Calculated properties

C10H4Br4N2 in Cc (at 6 GPa) was studied in rVV10 (remark: doubtful: the cell isn't fully relaxed; without LO-TO splitting), where its maximum zone-center phonon frequency (no LO-TO splitting) equals 3202 cm⁻¹.